cubic YSeCl (No. 216) by GGA-PBEsol => total (electronic + ionic) dielectric constant 18